Q: What does r²SCAN+rVV10 give for a top Hf atom (originally bonded to 6 F) carrying 1 OH (the surface has 1 F fewer) on HfF4 (100) surface (1.52 nm² cell)?
A: The atoms-in-molecules (AIM) Bader charge of Hf is 2.89 e, the total ligand charge from Bader analysis is -0.65 e, the outward displacement of the Hf atom is 0.00 angstrom, the smallest bond length linking the hafnium atom to the surface is 2.02 angstrom and the number of bonds anchoring the hafnium atom to the surface that remain is 4.

Q: What does r²SCAN+rVV10 give for a top Hf atom (originally bonded to 6 F; already out on the surface, 6.3 Å from its lattice site) carrying 4 SCH3 (the surface has 4 F fewer) on fluorinated monoclinic HfO2(-111) surface at a F coverage of 18.3 nm⁻² (in a rebuilt form of the surface, 1.31 nm² cell) (remark: includes a rearrangement of the surface; the surface has many rebuilt forms, and lower ones may exist; the surface is metastable, as it has a lower form)?
A: The atoms-in-molecules (AIM) Bader charge of Hf is 2.33 e, the total ligand charge from Bader analysis is -1.89 e, the outward displacement of the Hf atom is -0.17 angstrom, the smallest bond length linking the hafnium atom to the surface is 2.23 angstrom and the number of bonds anchoring the hafnium atom to the surface that remain is 2.

Q: What does DFT-r2SCAN give for Hf on Al's site in rhombohedral LaAlO3 (R-3c)?
A: The Bader charge on Hf for defect charge state q = +1 is 2.62 e.

Q: What does DFT-r2SCAN give for Hf on Ga's site in luzonite Ga3AlAs4 (P-43m) (an ordered alloy)?
A: The Bader charge on Hf for defect charge state q = +1 is 1.85 e and the Bader charge on Hf for defect charge state q = 0 is 1.66 e.

Q: What does DFT-r2SCAN give for a Hf-on-Mg substitution (Hf_Mg) in normal spinel magnesium aluminate?
A: The Bader charge on Hf for defect charge state q = -1 is 1.50 e.